{"compound": "amorphous In-Ga-Zn oxide (In:Ga:Zn = 1:1:4)", "system": "O atom (bonded to 1 In and 3 Zn; 2.83 Å from the defect) at an O vacancy (charge 0; the missing O was bonded to 1 In and 3 Zn; nearest metals Zn at 1.5 Å, Zn at 1.7 Å, In at 1.9 Å, Zn at 2.5 Å and Zn at 3.6 Å)", "method": "LAK on r²SCAN geometries", "remark": "such values missed their lab check; a learned potential made the glass", "NQCC C_Q for ¹⁷O [MHz]": 0.47}
{"compound": "HBr adsorbed on Si-terminated Mo3Si(110)", "method": "r²SCAN+rVV10//rev-vdW-DF2", "remark": "the same calculation in rev-vdW-DF2 missed its lab check on binding energies; some starts fell apart, so it may be short-lived", "free energy of adsorption with harmonic vibrational contributions at 200 °C and 10 Pa [eV]": 0.65, "free energy of adsorption with harmonic vibrational contributions at 300 °C and 10 Pa [eV]": 0.86, "free energy of adsorption with harmonic vibrational contributions at 400 °C and 10 Pa [eV]": 1.07}
{"compound": "the reaction NH3* + F* → NH2* + HF* on Si-terminated hexagonal MoSi2(10-11)", "method": "optB88-vdW//rev-vdW-DF2", "remark": "not checked against measurements", "ΔE of reaction with adsorbates at infinite separation [eV]": 0.71}
{"compound": "a-InGaZnO4 obtained at a quenching rate of 3 K ps⁻¹", "system": "Ga atom (neighbours O at 1.74, 1.76 and 1.78 Å; nearest metal Ga at 3.07 Å; 2.49 Å from the defect) at an O vacancy (charge +2; the missing O was bonded to 1 In, 1 Ga and 1 Zn; nearest metals Zn at 2.2 Å, Ga at 2.5 Å, In at 2.7 Å, Ga at 3.2 Å and In at 3.4 Å)", "method": "r2SCAN", "remark": "not checked against measurements; a learned potential made the glass; without the cell's charged background, about 0.2 eV higher per unit of positive charge; with the core hole its sign may differ", "Ga 1s binding energy shift in the initial-state approximation, relative to the Ga mean in the pristine film [eV]": 0.94, "initial-state Ga 1s core-level shift (CLS) from the same atom's binding energy in the pristine structure [eV]": 1.44}